crystal, case, method, "shortest P–Mg separation, defect charge 0 [Å]", "Δr(P) from the lattice site, q = 0 [Å]"
rock salt MgO, P substitutional on O, HSE06, 2.31, 0.00